Computed values

Compound & Symmetry & Method & Remark & Mixing energy relative to Mn$_{2}$FeAl and Mn$_{2}$VAl in the Fm-3m structure [meV atom⁻¹] \\
\hline
tetragonal Al$_{2}$FeVMn$_{4}$ & P4/mmm, #123 & WC & doubtful: it includes the strain energy of another functional's geometry & -26.03 \\